Calculated properties

Calculations on K3NpO4(O2)2 (P21/c) with r2SCAN shifted to the HSE06 gap yield a refractive index at 589 nm (along b) of 1.77, a refractive index at 589 nm (at 17° from c) of 1.79 and a refractive index at 589 nm (at 13° from a) of 1.89.
With r2SCAN+rVV10 shifted to the HSE06 gap, we obtain for ScAgPo2 (P-3m1) a computed onset above band gap of 0.55 eV, an onset of direct absorption at 10 per μm of 1.48 eV, a direct absorption at 589 nm of 46 per μm and an efficiency of an ideal solar cell 0.5 μm thick by direct absorption of 14.5 %.
Calculations on Cu2MnTe4 (Imma) with r2SCAN + spin-orbit coupling yield an orbital moments (spins along c, Mn) of 0.043 μB and an orbital moments (spins along a, Mn) of 0.043 μB.
With r2SCAN+U+rVV10, we obtain for (NH4)2VF5 (Pnma) an electron density of states mass of 31 m_e, an effective density of conduction states at 300 K of 4.4e+21 per cm³, a distance to the next conduction band of its spin of 0.00 eV, a hole density of states mass of 38 m_e, an effective density of valence states at 300 K of 5.9e+21 per cm³ and a distance to the next valence band of its spin of 0.00 eV.